Calculated properties

When Ti(N(CH3)2)3Cp adsorbed on N/Ti-terminated TiN(100) is calculated with r²SCAN+rVV10//rev-vdW-DF2 (remark: the same calculation in rev-vdW-DF2 missed its lab check), the formation energy E$_f$ with respect to Ti(N(CH$_3$)$_2$)3Cp(g) is -1.76 eV. We ran r²SCAN on PBEsol geometries on randomly placed W atoms on Al sites in CuAl2 (I4/mcm) (11.9 per 100 lattice sites, or 18% of the Al sites) (remark: a cell changed shape, which a film might not allow) and found that its N(E$_F$) is 0.37 states/(eV atom). When Sn-substituted cubic BN (F-43m) ([Sn] = 2.7×10²¹ cm⁻³, 3.12% of B sites) (periodic array of neutral dopants, at the undoped r2SCAN lattice, no spin-orbit coupling) is calculated with r²SCAN (remark: the same calculation in HSE06 missed its lab check), the m*$_{opt}$ (undoped host, rigid bands, same electron concentration) is 0.442 mₑ and the bare plasma frequency ω$_p$ of the pristine host under rigid-band n-type doping to the same carrier density is 2.88 eV. We ran HSE06//r²SCAN+rVV10 on initially bare rutile TiO2(110), after replacing 3.5 O per nm² by S (1.15 nm² cell) (remark: sensitive to the slab's thickness) and found that its ΔE$_{vac}$ vs. the unmodified surface (referenced to the potential deep in the slab) is 0.39 eV. We ran r²SCAN on an O atom (bonded to 1 Ga and 2 Zn; 2.42 Å from the defect) at interstitial H (charge +1; as a hydroxyl; nearest metals Zn at 2.4 Å, Zn at 2.5 Å, Zn at 2.6 Å, Zn at 3.2 Å and Zn at 3.2 Å) in amorphous Ga-Zn oxide (Ga:Zn = 1:2) (remark: such values missed their lab check; a learned potential made the glass) and found that its ¹⁷O quadrupole coupling C_Q (eQV_zz/h) is -5.48 MHz and its quadrupolar asymmetry parameter η$_Q$ is 0.85. When a vacant O site with NH introduced, near the interface of amorphous HfO$_2$ on amorphous In$_2$O$_3$ (0.6 Å into the amorphous In2O3 from interface 1) is calculated with HSE06 (remark: one site in one model; a metastable level; the glass itself may hold the carrier; the passivant doesn't stay bonded at the defect; the defect moves or rebonds away from this site; includes a wider rearrangement of the stack; this method missed its lab check), the +5/+4 CTL referenced to the VBM of amorphous In$_2$O$_3$ is 1.63 eV and the +4/+3 CTL referenced to the VBM of amorphous In$_2$O$_3$ is 1.88 eV. When an O atom (neighbours Ga at 1.85 Å (which has 4 O), Zn at 1.97 Å (3 O), Zn at 2.04 Å (5 O), Zn at 2.21 Å (4 O); 2.92 Å from the defect) at an O vacancy (charge 0; the missing O was bonded to 1 Ga and 3 Zn; nearest metals Ga at 1.6 Å, Zn at 1.6 Å, Zn at 2.1 Å, Zn at 2.4 Å and Ga at 3.4 Å) in amorphous multicomponent oxide with In, Ga and Zn cations in a mole ratio of 1:3:6 is calculated with r²SCAN (remark: such values missed their lab check; a learned potential made the glass), the ¹⁷O quadrupole coupling C_Q (eQV_zz/h) is -3.22 MHz and the quadrupolar asymmetry parameter η$_Q$ is 0.72. When the SiH$_2$F$_2$* → SiHF$_2$* + H* step on ZrSi$_2$(021) with Si termination and axes c < a < b is calculated with harmonic transition-state theory on RPBE//rev-vdW-DF2 (remark: DFT didn't follow the whole path), the log10 of the reverse rate constant in s⁻¹ at 300 °C, per site at unit coverages is 1.5 and the log10 of the reactive sticking probability at 300 °C is -7.9. We ran r²SCAN on Be-Si co-doped wurtzite GaN with 12.5% Be and 12.5% Si on the cation sites (stress-free, one quasi-random Ga36Be6Si6N48 cell, lowest unconstrained path found for polarization reversal in 48 formula units) (remark: not checked against measurements) and found that its ferroelectric switching barrier is 91.4 meV per formula unit. When the $\mathrm{Mg_{Al}}$ defect in Al1 C1 Ti2 (P6$_3$/mmc) is calculated with RPBE on r²SCAN geometries (remark: not checked against measurements), the defect formation energy of dissolved Mg, chemical potentials fixed by bulk Mg and bulk Al is 1.16 eV. We ran r²SCAN on cleavage along a (100) plane doped with V at Mo sites in Mo (Im-3m) (2.52 V per nm² or 1 per 4 primitive cells of the plane, neutral cell, cut between atomic planes 1.58 Å apart, with V in the crystal before cleaving) (remark: r2SCAN probably overstates the clean faces' magnetism) and found that its V Bader charge is 0.69 e, its minimum V-Mo distance is 2.712 angstrom and its dilation normal to the plane of the sheet is -0.03 angstrom. We ran RPBE-D3//r²SCAN+rVV10 on Si$_2$Cl$_6$ on clean hexagonal La$_2$O$_3$(0001) (coverage 0.83 per nm², reacted: split into Si2Cl4 (on La and O) and 2 × Cl (on La), 2 Si-Cl bonds opened) (remark: not checked against measurements; other products may be lower) and found that its adsorption energy of the reacted state relative to the gas-phase molecule (negative if exothermic) is -3.83 eV. We ran G0W0@ωB97X-D3(BJ)//ωB97X-D3(BJ) on gaseous Ta(NtBu)(NEt2) (name: (tert-butylimido)(diethylamido)tantalum) (remark: not checked against measurements) and found that its ionization energy of occupied level 25, counted from the highest, degenerate levels grouped is 27.7 eV. We ran r²SCAN on a Zn atom (neighbours O at 1.90, 1.92 and 2.00 Å; H at 1.69 Å; nearest metal Zn at 2.77 Å; 1.69 Å from the defect) at interstitial H (charge -1; as H on metal; nearest metals Zn at 1.7 Å, Ga at 1.8 Å, Zn at 2.2 Å, Zn at 3.0 Å and Zn at 3.1 Å) in amorphous Ga-Zn oxide (Ga:Zn = 1:5) (remark: such values missed their lab check; a learned potential made the glass; usually not the lowest form at this charge) and found that its ⁶⁷Zn quadrupolar coupling constant C_Q is 18.3 MHz and its quadrupolar asymmetry parameter η$_Q$ is 0.62. We ran HSE06-D3(BJ)//r²SCAN+rVV10 on the etch step (*Ge)GeH2Cl + HF(g) → *GeH + GeH2ClF(g) (HF breaking the last Ge-Ge back bond) on slab of Ge(111) whose top-layer atoms are each capped with one H (1.25 nm² cell) (remark: its k-points omit Γ, so the gap may be too wide) and found that its slab LUMO energy vs. vacuum after reaction, with any gas-phase product removed is -3.04 eV. When Bi on Ge's site in rutile GeO2 (P42/mnm) is calculated with r²SCAN with HSE06 band edges (remark: such peaks were too low in GaN; this method missed its lab check on levels), the luminescence band maximum for radiative capture of a hole by the defect with charge 0 is 1.73 eV. When the substitutional Si-Ti pair (both on Cu sites) in Cu (Fm-3m) (108-site supercell, 2.63 Å apart, on lattice sites 2.53 Å apart, sharing 4 host neighbours) is calculated with PBEsol on rescaled r²SCAN geometries (remark: the same calculation in r2SCAN missed its lab check on indium's pairs in Cu and Ag), the pair binding energy (positive when binding is favorable) is 0.059 eV. We ran harmonic transition-state theory on RPBE//rev-vdW-DF2 on the decomposition of surface-bound O$_2$ to 2 surface-bound oxygen atoms on the Ir(100) facet (remark: it probably has a faster way to split) and found that its log₁₀ of the forward rate constant k$_f$ (s⁻¹) at 200 °C is 12.3, its log₁₀ of the forward rate constant k$_f$ (s⁻¹) at 300 °C is 12.5, its log₁₀ of the forward rate constant k$_f$ (s⁻¹) at 400 °C is 12.6, its log10 of the reverse rate constant in s⁻¹ at 300 °C, per site at unit coverages is -5.6 and its log10 of the reactive sticking probability at 300 °C is 0.0. When the $\mathrm{Ga_{As}}$ defect in zinc-blende GaAs (F-43m) (net spin 0 μB at charge 0 and 1 μB at charge -1) is calculated with HISS (remark: the spin is unsure; this method missed its lab check), the trap level E$_t$ − E$_v$ (0/-1) is 0.62 eV and the trap depth E$_c$ − E$_t$ (0/-1) is 1.10 eV. We ran DD-PBE0 on HSE06 geometries on the $\mathrm{Li_{C}}$ defect in cubic diamond (C) (charge -1, spin 1, about Cs symmetry, nucleus: C with 4 C at 1.53 to 1.55 Å, 4.48 Å from the atom with the most spin, mean of 2 alike) and found that its A$_{iso}$(¹³C) is 8.31 MHz, its dipolar part of the ¹³C hyperfine interaction, (A∥ − A$_{iso}$)/2 is 1.46 MHz and its Voronoi spin population of the atom is 0.021 electrons. We ran r²SCAN on the $\mathrm{Lu_{Hf}}$–$\mathrm{Li_{i}}$ complex in monoclinic HfO$_2$ (charge 0) and found that its 2-atom average of the O net atomic charge (Bader) at 1.6 Å from the defect center is -1.36 e, its QTAIM charge of a single O atom 2.4 Å away from the defect centre is -1.37 e, its QTAIM charge of a single O atom 2.6 Å away from the defect centre is -1.37 e, its QTAIM charge of a single O atom 2.7 Å away from the defect centre is -1.31 e, its 2-atom average of the O net atomic charge (Bader) at 2.8 Å from the defect center is -1.34 e and its QTAIM charge of a single O atom 3.2 Å away from the defect centre is -1.37 e. When aqueous Ta-O scission with HF as the etching species (TaO(OH)$_2$-OTaO(OH)$_2$ cluster for Ta$_2$O$_5$) (1 further explicit water, etchant at 1 mol/L, a path on which the metal first binds the new group) is calculated with r²SCAN-D4/SMD//B3LYP-D4 (remark: this method missed its lab check; includes the metal's uptake of water; the metal may hold too few waters; forms with a further bridge, which can be much lower, were left out), the ΔG of the reactant complex vs. separated reactants (25 °C) is -18.1 kJ/mol, the activation free energy ΔG‡ from the isolated reactants to TS1 at 25 °C (H transfer with formation of the Ta-F bond) is -3.2 kJ/mol, the ΔG of the intermediate vs. separated reactants (bond intact, new ligand other than H2O on the metal, 25 °C) is -75.3 kJ/mol, the Gibbs free energy of TS2 (Ta–O bond cleavage) relative to the separated reactants at 25 °C is -21.0 kJ/mol and the relative free energy of the product complex (PC) at 25 °C, with the sum of the isolated reactants set to zero is -23.1 kJ/mol. When a Ga atom (bonded to 4 O; 2.28 Å from the defect) at interstitial H (charge +1; as a hydroxyl; nearest metals Ga at 2.3 Å, Ga at 2.5 Å, In at 2.7 Å, In at 2.8 Å and Ga at 3.3 Å) in amorphous In-Ga mixed oxide with a molar In-to-Ga ratio of 1:1 is calculated with r²SCAN (remark: not checked against measurements; a learned potential made the glass; includes a lasting rearrangement of the glass; without the cell's charged background, about 0.2 eV higher per unit of positive charge; with the core hole its sign may differ), the Ga 1s binding energy shift without final-state effects, relative to the Ga average in the defect-free film is -0.10 eV and the initial-state ΔBE(Ga 1s) vs. the same atom without the defect is -0.04 eV. When the reaction Si-H* + InCl3 → Si-InCl2* + HCl (ligand exchange on a hydrogen-ended surface) on H-terminated Si(100)-(2×1) with one H per dimer atom (1.18 nm² cell) is calculated with HSE06-D3(BJ)//r²SCAN+rVV10 with a ωB97M-V cluster correction (remark: not checked against measurements), the adsorption energy E$_{ads}$ of the reactant (negative = exothermic) is -0.81 eV. We ran r²SCAN on an O atom (bonded to 1 In and 3 Zn; to 2 In and 1 Zn without the defect; 2.15 Å from the defect) at an O vacancy with one H 3.6 Å away (charge -1; as H on metal; the missing O was bonded to 2 In and 1 Zn; the metals nearest to the vacant site are Zn at 1.4 Å, Ga at 1.5 Å, In at 2.4 Å, Zn at 2.9 Å and Zn at 3.5 Å) in a-InGaZnO$_4$ (cooling rate 3 K/ps) (remark: such values missed their lab check; a learned potential made the glass; metals trap two of the electrons, and in HSE06 such forms are almost never as stable as charge +1) and found that its ¹⁷O quadrupole coupling C_Q (eQV_zz/h) is -5.05 MHz and its quadrupolar asymmetry parameter η$_Q$ is 0.43. When a Zr atom (bonded to 6 O at 1.94 to 2.32 Å; 3.5 Å from the defect's centre; 1.3 Å into the amorphous ZrO2 from the interface) at interstitial H (charge +1; 4.6 Å into the amorphous ZrO2 from the interface) in a stack of non-crystalline ZrO$_2$ layer over a non-crystalline SiO$_2$ underlayer is calculated with r²SCAN ΔSCF on HSE06 geometries (remark: atoms' shifts narrowly missed their lab check; one small model of the interface), the Zr 3d core-electron binding energy shift (ΔCEBE), zeroed at the interior average of the amorphous ZrO$_2$ film without the defect is 0.52 eV. We ran LAK on r²SCAN+rVV10 geometries on γ-InSe (R3m) with P on 6.25% of the Se sites (1.1×10²¹ cm⁻³) (bulk layered crystal, periodic array of neutral dopants, site beside 3 In (in its layer's lower half, along z), at the undoped r2SCAN+rVV10 lattice, site symmetry 3m, no spin-orbit coupling) (remark: not checked against measurements; another form is close in energy, and other methods may prefer it) and found that its unfolded spectral weight at the Fermi level is 60 %, its projection of the band onto P atoms at the Fermi surface is 22 % and its replaced-atom character of the undoped band at the Fermi surface is 4.4 %. When silver interstitial in amorphous Al$_3$O$_3$N (charge +2, mean over cells' lowest sites) is calculated with r²SCAN (remark: this method missed its lab check; a learned potential made the glass; charge or spin leaves the guest in some cells), the NN distance around Ag is 2.13 angstrom. We ran RPBE on r²SCAN geometries on bismuth in place of an nickel atom in amorphous Ni$_{55}$W$_{45}$ (mean over sites) (remark: not checked against measurements; a learned potential made the glass; only 1 site gave a value; sites were chosen for an easy hop of the host's atom) and found that its binding energy with an adjacent nickel vacancy, positive when binding is favorable is -0.20 eV. When interstitial H in amorphous In-Si oxide (In:Si = 5:1) (charge -1, with H bonded to In at 1.81 Å, In at 2.27 Å, and 2.47 Å from the nearest O) is calculated with r²SCAN (remark: a learned potential made the glass; this method's wavenumbers just missed their lab check), the largest harmonic wavenumber of the hydrogen vibrations is 1559 cm⁻¹ and the net Bader charge of H is -0.44 e. We ran RPBE ΔSCF on r²SCAN+rVV10 geometries on a Cl atom (in Cl2Sn; bonded to Sn, and to Ti of the surface; one of 2 alike) of reacted SnCl4 (split into Cl2Sn (on Si and Ti) and 2 × Cl (on Ti)) on pristine C54 TiSi$_2$(001) (coverage 0.64 per nm²) (remark: its lab check passed, but had no case like this; the thin slab distorts; the surface is metastable, as it has a lower form; other products may be lower) and found that its Cl 2p3/2 binding energy (referenced to the Fermi level, calibrated to one measured line) is 198.46 eV. When an ordered monolayer of the aminosilane C15H36N2Si (O-H* + R-SiMe2(NMe2) → O-SiMe2R* + HNMe2, R = 11-aminoundecyl) on OH-terminated α-quartz SiO$_2$(0001) with 9.7 geminal OH groups per nm² (2.44 molecules per nm², 2 per cell) is calculated with rev-vdW-DF2 (remark: this kind of calculation missed its lab check), the film thickness from the topmost atom of the uncoated substrate to the topmost atom of the monolayer, ignoring hydrogen is 10.2 angstrom.